r2SCAN meta-GGA run on Ir6Ga3Sn2B2 in #189 finished: resistivity × MFP, worst axis = 32.5 ×10⁻¹⁶ Ω m²
r2SCAN+rVV10 run on ReTe2 in #2 finished: elastic constant C11 = 177 GPa, elastic constant C12 = 36.2 GPa, elastic constant C13 = 12.6 GPa, elastic constant C22 = 182 GPa, elastic constant C23 = 12.6 GPa, elastic constant C33 = 35.6 GPa
r2SCAN meta-GGA run on Hf6C in #162 finished: EFG V_zz (Hf) = -25.4 ×10²¹ V/m², η_Q(Hf) = 0.16, abs(C_Q) for Hf = 2067 MHz, highest NQR transition frequency for Hf = 442 MHz, EFG V_zz (C) = -0.43 ×10²¹ V/m², η_Q(C) = 0.00
r2SCAN meta-GGA run on Mg2GaSn in #123 finished: cell volume per atom = 21.0 Å³ per atom
r2SCAN meta-GGA run on Ta7Cr in #166 finished: Cr-projected spin moment magnitude from a calculation with spin-orbit coupling = 2.66 Bohr magnetons
r2SCAN+rVV10 run on K6IBr3Cl2 in C2/m finished: abs(C_Q) for Cl = 0.383 MHz, highest NQR transition frequency for Cl = 0.193 MHz
r2SCAN meta-GGA run on KSr2AtO6 in #148 finished: number of electrons in occupied 3p states per K atom = 6.0, band center ε_3p − E_VBM of occupied K states = -11.04 eV, number of electrons in occupied 6p states per At atom = 1.5, band center ε_6p − E_VBM of occupied At states = -4.82 eV, number of electrons in occupied 2p states per O atom = 5.1, band center ε_2p − E_VBM of occupied O states = -1.47 eV
r2SCAN+U+rVV10 run on NaCrGe2Cl8 in P-1 finished: effective mass m_n* for electrons 13° away from [1−10] = 2.4 m₀, m_e* at 21° from the ab-plane normal = 11 m₀, effective mass m_n* for electrons 19° away from [11−1] = 20 m₀
r2SCAN meta-GGA run on MoNi6Cu in #123 finished: D(E_F) = 0.68 per eV per atom
r2SCAN meta-GGA run on Y5ZrN6 in #12 finished: EFG V_zz (Zr) = 0.15 ×10²¹ V/m², η_Q(Zr) = 0.37, abs(C_Q) for Zr = 0.617 MHz, highest NQR transition frequency for Zr = 0.181 MHz
r2SCAN meta-GGA run on Ca5La in #189 finished: interstitial electron count per f.u. = 0.15
r2SCAN meta-GGA run on SrZnMnSe3 in #63 finished: number of electrons in occupied 3d states per Zn atom = 10, band center ε_3d − E_VBM of occupied Zn states = -7.11 eV, number of electrons in occupied 3d states per Mn atom = 5.3, band center ε_3d − E_VBM of occupied Mn states = -2.99 eV, number of electrons in occupied 4p states per Se atom = 5.2, band center ε_4p − E_VBM of occupied Se states = -2.59 eV
r2SCAN meta-GGA run on Ca4NiGa in #15 finished: crystal density = 2.75 g/cm3
r2SCAN meta-GGA run on YbCrMnP2 in #119 finished: real part of the dielectric function at 633 nm = 5.5, imaginary part of the relative permittivity at 633 nm = 14
r2SCAN meta-GGA run on CuAl in #63 finished: theoretical bandgap = 0.00 eV; vs measured: CuAl (C2/m): band gap 0 eV (metallic, no gap)
r2SCAN+U run on TaVO4 in #65 finished: elastic constant C44 = 92.3 GPa, elastic constant C55 = 104 GPa, elastic constant C66 = 42.5 GPa